Calculated properties

Br2Cl2Cs2Pt (Pmm2), -1% biaxial strain in the (001) plane | HSE | calculated smallest direct gap: 3.369 eV | energy relative to the unstrained cell: 0.551 meV/atom | mean in-plane stress, positive in tension: -0.219 GPa
InNi2 (Fd-3m) | PET-OMat-S (machine-learned potential) | longitudinal speed of sound in a polycrystal: 4.461 km/s | transverse speed of sound in a polycrystal: 2.010 km/s | elastic Debye temperature: 280.1 K
FLaS (R-3m) | PBEsol+D3(BJ) | formation energy: -3.08 eV per atom
β-InSe, -0.5% uniaxial strain along [11-20] | rVV10 | energy relative to the unstrained cell: 0.120 meV/atom | uniaxial stress, positive in tension: -0.225 GPa
ordered In2S0.5Se1.5Te (R3m), on the lattice of Sb4SSe3Te2 | r²SCAN+D4 | density of states within about 0.2 eV of the Fermi level: 0.150 states/eV per atom
O8Si2TaY (I-4m2) | r²SCAN | calculated band gap: 3.90 eV
ordered PbS0.2Te0.8 (R3m) | GGA-PBEsol | calculated band gap: 0.28 eV
Cd2Mg3ZnO6 (P1) | r²SCAN0 | calculated band gap: 3.83 eV